Computed values

Fe4 Ga4 Y3 (001) surface [#217], film 3.6 angstroms in thickness
functional: HSE12
remark: doubtful: it includes the strain energy of another functional's geometry
surface energy per unit area: 1.2 J/m^2

HfMoSb4 [Cm], (010) surface, 3.6 Å film
functional: PET-MAD-S 1.6 (machine-learned potential)
surface energy per unit area: 1.0 J/m^2

N1 V2 Zn1 (10-10) surface [#194], film 9.9 angstroms in thickness
functional: HSE06
remark: doubtful: it includes the strain energy of another functional's geometry
surface energy per unit area: 2.6 J/m^2

Ag1 Au2 Pd6 (001) surface [#12], film 7.9 angstroms in thickness
functional: r²SCAN
surface energy per unit area: 1.8 J/m^2

Br4 F2 Rb2 Ta1 (110) surface [#12], film 5.9 angstroms in thickness
functional: r²SCAN
surface energy per unit area: 0.1 J/m^2

RuCo2Al3 [P4/mmm], (110) surface, 8.2 Å film
functional: MACE-MPA-0 (machine-learned potential)
surface energy per unit area: 2.1 J/m^2

Mo1 O6 Rh2 (001) surface [#136], film 18.0 angstroms in thickness
functional: r²SCAN
surface energy per unit area: 1.6 J/m^2

Cl1 Li1 (11-20) surface [#194], film 10.6 angstroms in thickness
functional: r²SCAN
surface energy per unit area: 0.3 J/m^2

Pb3 Se1 Sn2 Te4 (100) surface [#44], film 8.9 angstroms in thickness
functional: r²SCAN
surface energy per unit area: 0.2 J/m^2

Ga1 Ni2 Y2 (010) surface [#71], film 10.6 angstroms in thickness
functional: PET-OMat-S (machine-learned potential)
surface energy per unit area: 1.3 J/m^2

Al2 C1 Ta3 (001) surface [#213], film 8.8 angstroms in thickness
functional: r²SCAN
surface energy per unit area: 3.0 J/m^2

Ir3 Ni1 (100) surface [#139], film 9.4 angstroms in thickness
functional: HSE06
remark: doubtful: it includes the strain energy of another functional's geometry
surface energy per unit area: 3.1 J/m^2